Within HSE06, a Zr atom (bonded to 6 O at 1.98 to 2.21 Å; 4.4 Å from the defect's centre; 4.9 Å into the amorphous Hf0.5Zr0.5O2 from the SiO2/Hf0.5Zr0.5O2 interface nearest the channel's upper face) at interstitial H (charge +1; 4.9 Å into the amorphous Hf0.5Zr0.5O2 from the SiO2/Hf0.5Zr0.5O2 interface nearest the channel's upper face) in a stack of Si(001)/SiO₂/Hf₀.₅Zr₀.₅O₂ stack (remark: one small model of the interface) is found to have a ground-state Zr partial charge from intrinsic atomic orbitals of 1.60 e.